Simulation summary

crystal; symmetry; theory; bulk modulus [GPa]
trigonal Cd2Zn4S3Te3; P3m1; SG4; 55
MoNb2W3; P4/mmm; GGA-PBEsol; 269
Li3MgSc4Pt4; P-1; GGA-PBEsol; 98
tetragonal BaMg2ZnGa; I4mm; GGA-PBEsol; 39
rhombohedral CaMgTi2O6; R3; r²SCAN; 160
triclinic Ba3SrN4Br2; P1; GGA-PBEsol; 42
cubic CuNiP; F-43m; r²SCAN; 162
trigonal Ga2AlPAs2; P3m1; HSE; 79
monoclinic Hg2Ge2P3Bi; C2; PET-MAD-S 1.6 (machine-learned potential); 61
rhombohedral LaAgNiZn; R3m; PET-OMat-S (machine-learned potential); 69
HfTi2Pt4Sb4; I-42m; PET-MAD-S 1.6 (machine-learned potential); 104
CdVAlO4; Imma; GGA-PBEsol; 180